Compound & Symmetry & Case & Theory & Remark & Emission FWHM at 0 K for electron capture in charge state 0 [eV] \\
\hline
HfZrO4 & Pc & N on O's site, on the O site with 2 Hf + 1 Zr neighbours at a mean 2.11 Å, net spin 1 μB at charge 0 and 0 μB at charge -1, in a metastable form at charge -1 & r2SCAN & one charge is never the lowest (negative U); such values missed their lab check & 0.52 \\